DFT results

Task: estimate the r2SCAN result for GdMg8Ag [P21/m].
Answer: average volume per atom 22.9 Å3/atom

Q: What does r2SCAN give for Li3TaS4 [P21/m] (no spin)?
A: The average volume per atom is 19.2 Å3/atom.

Q: What does PBE give for KCaP [P4/nmm]?
A: The average volume per atom is 31.7 Å3/atom.

Q: What does r2SCAN give for TiCuAl [P63/mmc]?
A: The average volume per atom is 14.6 Å3/atom.